{"compound": "hcp nickel", "system": "point defect Zn_Ni, 1 in 36", "method": "DFT-r2SCAN", "substitution energy [eV]": -0.4}
{"compound": "Hf2TaMoSi2", "space_group": "Pmc21", "system": "Ta-site vanadium, 1 in 4", "method": "r2SCAN+D3(BJ)", "substitution energy [eV]": 0.1}
{"compound": "CsCl-type PdAl", "system": "point defect Pt_Pd, 1 in 16", "method": "MS0", "remark": "doubtful: it includes the strain energy of another functional's geometry", "substitution energy [eV]": -0.2}
{"compound": "rhombohedral perovskite lanthanum gallate", "system": "Ga-site vanadium, 1 in 8", "method": "r2SCAN+D3(BJ)-ATM", "remark": "doubtful: it includes the strain energy of another functional's geometry", "substitution energy [eV]": -1.2}
{"compound": "Mn2Fe4PdNi5", "space_group": "P2/m", "system": "Cr substituting for Mn, 1 in 4", "method": "DFT-PBEsol", "remark": "doubtful", "substitution energy [eV]": -0.2}
{"compound": "Ta2WV3C6", "space_group": "P-1", "system": "point defect Cr_V (site 2 of 2), 1 in 6", "method": "SevenNet-0 (machine-learned potential)", "substitution energy [eV]": 1.3}
{"compound": "L12 Fe3Ge", "system": "point defect Ag_Fe, 1 in 24", "method": "DFT-r2SCAN", "remark": "doubtful: it includes the strain energy of another functional's geometry", "substitution energy [eV]": 1.7}
{"compound": "CaCu4P2", "space_group": "R-3m", "system": "point defect O_P, 1 in 8", "method": "DFT-HSE06", "remark": "doubtful: it includes the strain energy of another functional's geometry", "substitution energy [eV]": -0.5}
{"compound": "IrNiSi4", "space_group": "R-3m", "system": "Zn substituting for Si (4-fold site), 1 in 16", "method": "DFT-r2SCAN", "substitution energy [eV]": 0.4}
{"compound": "cuprite (copper(I) oxide)", "system": "point defect Mo_Cu, 1 in 32", "method": "DFT-PBEsol", "substitution energy [eV]": 2.3}
{"compound": "Ca2Ni3AgSb4", "space_group": "P-4m2", "system": "point defect Pt_Ag, 1 in 4", "method": "DFT-r2SCAN", "substitution energy [eV]": -1.0}
{"compound": "CaSc2In3", "space_group": "P4/mmm", "system": "point defect Ba_Ca, 1 in 4", "method": "PET-MAD-S 1.6 (machine-learned potential)", "substitution energy [eV]": 0.2}
{"compound": "BaPd2Al", "space_group": "R-3m", "system": "point defect Ga_Al, 1 in 8", "method": "DFT-r2SCAN", "substitution energy [eV]": 0.1}
{"compound": "α-calcium fluoride", "system": "point defect W_Ca, 1 in 8", "method": "DFT-HSE06", "substitution energy [eV]": 10.5}
{"compound": "ordered Cd0.6Hg0.4S0.2Te0.8", "space_group": "P1", "system": "point defect Al_Cd (next to 4 Te), 1 in 9", "method": "SevenNet-l3i5 (machine-learned potential)", "substitution energy [eV]": -0.1}
{"compound": "2H-NbSe2", "space_group": "P63/mmc", "system": "Zr substituting for Nb, 1 in 8", "method": "DFT (LDA)", "remark": "doubtful: it includes the strain energy of another functional's geometry", "substitution energy [eV]": -0.6}
{"compound": "Co2AuS4", "space_group": "I41/amd", "system": "point defect Mn_Au, 1 in 4", "method": "DFT-PBEsol", "remark": "doubtful: it relaxed to a cell whose proportions differ from the given one's by over 8%", "substitution energy [eV]": -1.0}
{"compound": "magnesium selenide (MgSe)", "space_group": "P42/mnm", "system": "point defect P_Se, 1 in 16", "method": "PET-OMat-S (machine-learned potential)", "substitution energy [eV]": 2.2}
{"compound": "AgCd2InS4", "space_group": "I-42m", "system": "point defect Al_In, 1 in 5", "method": "DFT-PBEsol", "substitution energy [eV]": -1.3}
{"compound": "C54-titanium disilicide", "system": "point defect Ca_Ti, 1 in 12", "method": "DFT-r2SCAN", "substitution energy [eV]": 3.7}
{"compound": "Cs2GeF2Cl4", "space_group": "I4/mmm", "system": "point defect Al_Ge, 1 in 4", "method": "PET-OMat-S (machine-learned potential)", "substitution energy [eV]": -2.2}
{"compound": "Ca2MgAu3Al4", "space_group": "C222", "system": "point defect Ga_Al (site 1 of 3), 1 in 12", "method": "PET-OMAD-S (machine-learned potential)", "substitution energy [eV]": 0.2}
{"compound": "MgBeSi2As4", "space_group": "I-4", "system": "point defect Ga_Si (site 2 of 2), 1 in 10", "method": "DFT-r2SCAN", "substitution energy [eV]": 0.1}
{"compound": "Ti4RuNi3", "space_group": "P4/mmm", "system": "point defect Co_Ni (site 2 of 3), 1 in 12", "method": "DFT-r2SCAN", "remark": "doubtful: the cells may be in different spin or electronic states, so their differences needn't come from the stated change", "substitution energy [eV]": -0.2}
{"compound": "WMn2Si", "space_group": "P4/mmm", "system": "point defect As_Si, 1 in 8", "method": "DFT-r2SCAN", "remark": "doubtful", "substitution energy [eV]": 1.4}
{"compound": "BaCa2MgSi2O8", "space_group": "P-3", "system": "point defect Ga_Si, 1 in 6", "method": "DFT-PBEsol", "substitution energy [eV]": 6.1}
{"compound": "rhombohedral perovskite LAO", "system": "point defect Ta_Al, 1 in 8", "method": "DFT-r2SCAN", "remark": "doubtful", "substitution energy [eV]": 4.5}
{"compound": "SrYAgSe3", "space_group": "Cmcm", "system": "point defect P_Se (5-fold site), 1 in 18", "method": "DFT-r2SCAN", "substitution energy [eV]": 2.6}
{"compound": "In7GaSe4S4", "space_group": "P3m1", "system": "Sb substituting for S (site 2 of 4), 1 in 12", "method": "SG4", "remark": "doubtful: it includes the strain energy of another functional's geometry", "substitution energy [eV]": 2.2}
{"compound": "pentatantalum trisilicide (Ta5Si3)", "space_group": "Fmmm", "system": "point defect Cr_Si (9-fold site), 1 in 12", "method": "DFT-r2SCAN", "substitution energy [eV]": 3.3}
{"compound": "ZrNbAlC", "space_group": "P63mc", "system": "point defect Mo_Nb, 1 in 8", "method": "DFT-r2SCAN", "substitution energy [eV]": 0.9}
{"compound": "NbVC", "space_group": "P3m1", "system": "S substituting for C (next to 6 V), 1 in 12", "method": "r2SCAN+SOC", "substitution energy [eV]": 0.2}